{"formula": "TiN(111), with a full layer of NH in the places of the next N", "case": "I atom (in I3Ti; bonded to Ti; accepting an H bond from N; one of 3 alike) of the adsorbed product of the step N-H* + TiI4 → N-TiI3* + HI, coverage 1.08 per nm²", "xc": "r2SCAN+rVV10", "remark": "an idealized termination; the product may have lower forms", "length of the I–Ti bond [Å]": 2.75, "length of the hydrogen bond accepted from nitrogen, measured between H and the acceptor [Å]": 2.44, "height above the topmost non-hydrogen atom of the adsorbate-free surface [Å]": 3.0}